Calculated properties

With PET-OMAD-S+D3(BJ) (machine-learned potential), we obtain for orthorhombic ordered KCuSe₀.₂₅S₀.₇₅ [No. 44] (under biaxial strain of -1.2% in the (010) plane) a minimum optical phonon frequency ω_min at the Γ point (imaginary modes negative) of 67.50 1/cm. With DFT-PBEsol, we obtain for tetragonal Hf₂ZrC₂N [No. 107] an E_form of -1.32 eV atom⁻¹.